Calculated properties

When SrPt3Al2 [P6/mmm] is calculated with PBEsol (remark: not checked against measurements; the lattice has imaginary phonons at 295 K in one or more functionals), the squared Drude plasma energy (along a) is 10.5 eV² and the squared Drude plasma energy (along c) is 69.3 eV².
We ran BEEF-vdW on rescaled rev-vdW-DF2 geometries on substitutional F at the Ti site 3.8 Å below the Si/Ti-terminated Ti5Si3(0001) surface (F relaxes off the site) (remark: the same calculation in rev-vdW-DF2 missed its lab check on pure metals) and found that its substitution energy (F taken from gaseous HF minus ½ H2, Ti returned to solid Ti) is 3.64 eV.
We ran r²SCAN-D4//ωB97X-D3(BJ) on the Zr(NH2)2⁺ + Cl + 2e⁻ channel in electron ionization of gaseous ZrCl(NH2)2 (remark: not checked against measurements) and found that its thermochemical threshold energy at 0 K is 11.47 eV.
When the reaction O-SiH(NMe2)2* + OH → O-Si(NMe2)2* + H2O (hydrogen abstraction by a radical; following O-H* + SiH(NMe2)3 → O-SiH(NMe2)2* + HNMe2; the grafted Si is bonded to one O of the surface) on hydroxylated α-cristobalite SiO2(101) (single silanols, 4.9 OH/nm²) (1.63 nm² cell) is calculated with r²SCAN+rVV10 (remark: not checked against measurements; no saddle was found), the activation barrier (from the start of the path) is 0.00 eV and the overall barrier (largest rise from any state to a later one, desorption included) is 0.25 eV.
When the reaction Sc(acac)3(g) + 3 [AlI3]2(g) + 6 H2(g) → Al3Sc(s) + 3 Al(acac)I2(g) + 12 HI(g) (acac: acetylacetonate) is calculated with r²SCAN+rVV10//rev-vdW-DF2 (remark: this method missed its lab check, putting depositions too far uphill), the electronic reaction energy is 12.20 eV, the reaction free energy with each gas at 1 bar (200 °C) is 8.22 eV, the reaction free energy with each gas at 1 bar (300 °C) is 7.48 eV and the reaction free energy with each gas at 1 bar (400 °C) is 6.76 eV.
We ran transition-state theory on optB88-vdW//r²SCAN+rVV10 on the reaction [C4H10O3P]H* + Hf(NMe2)4 → [C4H10O3P]Hf(NMe2)3* + HNMe2 (Hf(NMe2)4 = tetrakis(dimethylamido)hafnium) at a full inhibitor layer of butylphosphonic acid (bound by BuPO3H2 → PC4H10O3* + ½ H2; 5.7 per nm²), less one molecule per cell, on clean ruthenium (0001) surface (1.57 nm² cell, gas at 10 Pa) (remark: not checked against measurements; a lower path may exist; an inhibitor lifts off the surface, over an unknown barrier; from a constrained structure, not a true saddle; the reference layer relaxed to a lower form; with estimated vibrations) and found that its Arrhenius activation energy of the reaction from the adsorbed state (250 °C) is 0.74 eV, its log10 of the rate constant of the reaction from the adsorbed state in s⁻¹ (250 °C) is 1.5 and its log10 of the reaction probability per collision (250 °C) is -10.5.
When the point defect Cu_{C} in cubic diamond (C) (neutral, 3 unpaired electrons, 1e20 defects/cm³) is calculated with HSE06 (partly with r²SCAN force constants) + T-matrix and Boltzmann transport (remark: the same calculation in r2SCAN missed its lab check; leaves out scattering by the defect's spin or reorientation; from a small supercell, whose images affect the defect strongly), the lattice thermal conductivity at 200 K is 1030 W/(m K), the lattice thermal conductivity at 400 K is 560 W/(m K) and the lattice thermal conductivity at 600 K is 481 W/(m K).
When gaseous Hf(NMe2) (name: (dimethylamido)hafnium) is calculated with ωB97X-D3(BJ), the Hf-N distance is 1.987 Å.
We ran PBEsol ΔSCF on r²SCAN geometries on V_{Si}-P_{Ge} in zinc-blende Si0.5Ge0.5 [F-43m] (an ordered alloy, charge +1, atom: Si with 1 P at 2.29 Å and 3 Ge at 2.39 to 2.42 Å, 2.3 Å from the defect) (remark: such values missed their lab check; one k-point can split like atoms by about 0.3 eV; the frozen core may make Si's shifts 10 to 20% too large) and found that its core-level Si 2p binding-energy shift (relative to the perfect crystal) is 0.38 eV.
When the point defect N_{i} in c-BAs (charge -1, no free-carrier scattering, 1e20 defects/cm³) is calculated with PBEsol (partly with r²SCAN force constants) + T-matrix and Boltzmann transport (remark: the same calculation in r2SCAN missed its lab check on dopants that give free carriers; from a small supercell, whose images affect the defect strongly; rough, as an atom is too loosely held to be harmonic; rough, as it relaxed to another structure than r2SCAN's; that move may be an artifact of one k-point; rough, as its distortion may be an artifact of one k-point), the mean phonon-defect scattering rate (1.5 THz) is 0.15 ns⁻¹, the mean phonon-defect scattering rate (2 THz) is 1.1 ns⁻¹, the mean phonon-defect scattering rate (3 THz) is 13 ns⁻¹, the mean phonon-defect scattering rate (4 THz) is 40 ns⁻¹, the mean phonon-defect scattering rate (6 THz) is 43 ns⁻¹ and the mean phonon-defect scattering rate (8 THz) is 39 ns⁻¹.
We ran r2SCAN on an O atom (bonded to 1 In and 2 Ga; 2.69 Å from the defect) at an O vacancy holding one H (charge +1; as H on metal; the missing O was bonded to 3 In and 1 Ga; nearest metals In at 2.0 Å, In at 2.2 Å, In at 2.3 Å, Ga at 2.9 Å and In at 3.7 Å) in amorphous In-Ga-O with In:Ga = 3:1 (remark: not checked against measurements; a learned potential made the glass; without the cell's charged background, about 0.2 eV higher per unit of positive charge; with the core hole its sign may differ) and found that its initial-state O 1s binding-energy shift (relative to its element's mean in the defect-free film) is -0.17 eV and its initial-state O 1s binding-energy shift (relative to the same atom without the defect) is -0.04 eV.
We ran r²SCAN+rVV10//rev-vdW-DF2 on AlH3 surface species on a RuAl(100) slab with aluminum termination (remark: the same calculation in rev-vdW-DF2 missed its lab check on binding energies) and found that its harmonic free energy of adsorption at 10 Pa (200 °C) is -1.39 eV, its harmonic free energy of adsorption at 10 Pa (300 °C) is -1.13 eV and its harmonic free energy of adsorption at 10 Pa (400 °C) is -0.88 eV.
When Ga diffusing interstitially in hafnon (HfSiO4) (path: the lowest for long-range travel along one line, charge +1) is calculated with r2SCAN (remark: not checked against measurements), the lowest principal value of the saddle's elastic dipole less the ground state's orientation average (positive if it expands the crystal) is -0.7 eV, the middle principal value of the saddle's elastic dipole less the ground state's orientation average (positive if it expands the crystal) is -0.1 eV and the highest principal value of the saddle's elastic dipole less the ground state's orientation average (positive if it expands the crystal) is 6.5 eV.
We ran r²SCAN+rVV10 on the reaction B-O + NH3 → B-NH2 + H-O of one molecule with one B-O bond in amorphous Si28B6P4O75 (BPSG, 3 B : 2 P : 14 Si) (at one 1.35 Å bond picked as typical, with the attacked B bonded to 3 O, and the leaving O to 1 B and 1 Si at an angle of 149° to the bond) (remark: the glass is a bond-switching model) and found that its zero-point correction to the transition-state energy (relative to the free gas and the empty glass) is -0.01 eV and its zero-point correction to the reaction energy (from the free gas and the empty glass) is 0.08 eV.
When a Zn atom (neighbours O at 1.96, 1.99, 2.01 and 2.04 Å; nearest metal Zn at 2.80 Å; 2.01 Å from the defect) at an O vacancy (charge +1; the missing O was bonded to 2 In and 2 Zn; nearest metals Zn at 2.0 Å, In at 2.0 Å, In at 2.4 Å, Zn at 2.8 Å and In at 3.4 Å) in amorphous InGaZnO_x (In/Ga/Zn molar ratio 2/1/3) is calculated with HSE06 on r²SCAN geometries (remark: a learned potential made the glass; it may ionize in a larger cell; this form is never the stable one in HSE06), the net s spin on the atom (in its PAW sphere) is 0.004 electrons, the net p spin on the atom (in its PAW sphere) is 0.003 electrons and the net d spin on the atom (in its PAW sphere) is 0.005 electrons.
When a vacuum-separated HfO2 (101) slab containing 10 cation planes and constructed from the tetragonal structure (space group P42/nmc) (indexed on a 3.6 × 3.6 × 5.2 Å cell, bare) is calculated with r²SCAN+rVV10 (remark: not checked against measurements), the mean cation Bader charge in cation layer 1 (counted from the surface, mean of both faces) is 2.66 e, the mean cation Bader charge in cation layer 2 (counted from the surface, mean of both faces) is 2.68 e, the mean cation Bader charge in cation layer 3 (counted from the surface, mean of both faces) is 2.68 e, the mean cation Bader charge in cation layer 4 (counted from the surface, mean of both faces) is 2.68 e and the mean cation Bader charge in cation layer 5 (counted from the surface, mean of both faces) is 2.68 e.
We ran HSE06 on an interstitial H2O (molecular or as 2 OH) in a-In-Ga-Zn-O with In:Ga:Zn = 2:1:1 (remark: a learned potential made the glass; not checked against measurements, and a related check on crystals missed) and found that its standard deviation over sites beside voids of the energy as two hydroxyls less that as the whole molecule is 0.32 eV.
When the formation of the SiH(NH2)⁺/NH2⁻ ion pair in electron collisions with free SiH(NH2)2 molecules is calculated with B2GP-PLYP-D3(BJ)//ωB97X-D3(BJ) (remark: not checked against measurements), the thermochemical threshold energy at 0 K is 10.50 eV.
When a 3-atom cobalt nucleus on the surface of monolayer WSe2 (lowest form found, unreacted with the surface) is calculated with PBEsol (remark: the same calculation in r2SCAN+rVV10 missed its lab check; an atom lies within the surface; rests on an intact structure that is metastable against reacting with the surface), the energy to detach one atom as an isolated adatom is 0.19 eV.
We ran r²SCAN+rVV10 on the etch step *NbF3 + *F → NbF4(g) (the Nb is an adatom, and takes F from the terrace) on Nb(110) with 3.3 F per nm² on its terrace (1.23 nm² cell) (remark: not checked against measurements; a higher saddle may lie on the way; the product is barely a minimum) and found that its reverse barrier (from the adsorbed products) is 0.00 eV.
We ran PBE0-D3(BJ)//ωB97X-D3(BJ) on the gas-phase ion-pair formation e⁻ + TaCl(OMe) → TaCl⁻ + OCH3⁺ (rearranged) + e⁻ (remark: not checked against measurements; a ground state's spin is unsure) and found that its thermochemical threshold energy at 0 K is 11.49 eV.
We ran r²SCAN+rVV10 on HfO2 in the tetragonal P42/nmc structure with Y replacing 18.8% of the cations, charge-balanced by vacancies on 4.69% of the O sites (stress-free, one quasi-random Hf26Y6O61 cell) (remark: not checked against measurements; the tetragonal cell is distorted, and is tetragonal only on average; nearer to cubic than to tetragonal) and found that its mean optical permittivity is 4.58.
When an O atom (bonded to 2 In and 1 Ga; 3.91 Å from the defect) at an O vacancy holding two H (charge 0; as two H on metals; the missing O was bonded to 2 In, 1 Ga and 1 Zn; nearest metals Ga at 2.1 Å, In at 2.2 Å, Zn at 2.3 Å, In at 2.5 Å and Zn at 3.2 Å) in amorphous InGaZnO4 is calculated with r2SCAN (remark: not checked against measurements; a learned potential made the glass; with the core hole its sign may differ), the initial-state O 1s binding-energy shift (relative to its element's mean in the defect-free film) is -0.38 eV and the initial-state O 1s binding-energy shift (relative to the same atom without the defect) is 0.01 eV.
When the adsorbed product of the step N-H* + Hf(NEtMe)4 → N-Hf(NEtMe)3* + HNEtMe on (0001) face of beta-Si3N4 bearing 6.0 NH2 and 6.0 NH species per square nanometre (coverage 0.67 per nm²) is calculated with r²SCAN on r²SCAN+rVV10 geometries (remark: the product may have lower forms), the shift of the vacuum level by the adsorbate (relative to the adsorbate-free surface) is 0.52 eV.
When the reaction [C6H13S]* + MoO2Cl2 → Cl* + [C6H13S]MoO2Cl at a full inhibitor layer of hexanethiol (bound by HexSH → C6H13S* + ½ H2; 5.6 per nm²), less one molecule per cell, on pristine TiN(100) (1.78 nm² cell, gas at 10 Pa) is calculated with transition-state theory on optB88-vdW//r²SCAN+rVV10 (remark: not checked against measurements; a lower path may exist; from a constrained structure, not a true saddle; its electronic state is in doubt; the top may be a constrained point on the way into the layer; with estimated vibrations), the log10 of the net rate per site in s⁻¹, ignoring competing reactions (250 °C) is -11.7, the log10 of the net rate per site in s⁻¹, ignoring competing reactions (400 °C) is -5.8 and the log10 of the net rate per site in s⁻¹, ignoring competing reactions (550 °C) is -2.0.
When the gas-phase dissociation AlH2(OMe)⁻ → AlH(OMe) + H⁻ is calculated with ωB97M-V//ωB97X-D3(BJ) (remark: not checked against measurements), the dissociation energy at 0 K is 2.89 eV.
We ran HSE06-D3(BJ)//r²SCAN+rVV10 on the reaction O-H* + HfCp(NMe2)3 → O-Hf(C5H5)(NMe2)2* + HNMe2 (first ligand exchange) on amorphous Ta2O5 with a surface OH density of 4.7 nm⁻² (1.27 nm² cell) (remark: not checked against measurements; one patch of a glass that a learned potential made) and found that its adsorption energy before reaction (negative if bound) is -1.68 eV, its reaction energy (from the separated reactants to the separated products) is -1.97 eV, its reaction energy (from the separated reactants to the separated products, at the best site found) is -2.24 eV, its reaction energy (from the separated reactants to the adsorbed products, before desorption) is -2.84 eV and its desorption energy of the gaseous product is 0.87 eV.
We ran r²SCAN-D4//ωB97X-D3(BJ) on gaseous InH3(NHMe2) (name: (dimethylamine)trihydridoindium) (remark: not checked against measurements; the ion is at best metastable) and found that its anion vertical detachment energy (the anion is in loosely held pieces) is 1.56 eV.
When the reaction Si-O + HF → Si-F + H-O of one molecule with one Si-O bond in fluorosilicate glass (SiOF) with 7% F (modelled as Si36F8O68) (at one 1.62 Å bond picked as typical, with the attacked Si bonded to 4 O, and the leaving O to 2 Si at an angle of 142° to the bond) is calculated with r²SCAN+rVV10 (remark: barely checked against measurements; the glass is a bond-switching model; probably about 0.2 eV too low, to judge by coupled cluster on molecules), the transition-state energy (relative to the free gas and the empty glass) is 0.92 eV and the activation barrier (from the molecule's lowest state beside the bond) is 1.42 eV.
When gaseous AlMe(SiH3) (name: methyl(silyl)aluminium) is calculated with CCSD(T)//ωB97X-D3(BJ) (remark: not checked against measurements), the vertical ionization energy is 7.04 eV, the adiabatic ionization energy is 6.21 eV, the vertical electron affinity is 0.96 eV, the adiabatic electron affinity is 1.42 eV and the anion vertical detachment energy is 1.76 eV.
When gaseous CH2tBu (name: neopentyl radical) is calculated with r²SCAN-D4//ωB97X-D3(BJ) (remark: not checked against measurements), the vertical ionization energy is 8.29 eV, the adiabatic ionization energy (the cation is rearranged) is 6.47 eV and the anion vertical detachment energy is 0.37 eV.
We ran RPBE//rev-vdW-DF2 on the elementary step CH2NH2* → CH2NH* + H* on the Si-terminated (210) surface of HfSi (cell with b < c < a) (remark: not checked against measurements) and found that its reaction energy (each species adsorbed separately) is -0.04 eV.